AlIn3N3As (P3m1); PBEsol; mean density of states in a window of roughly ±0.2 eV centred on EF: 0.183 states/eV per atom
GaInSSe (Pmn2_1), biaxial ε∥ = +1%, (001) plane; HSE06@PBE; calculated band gap: 2.21 eV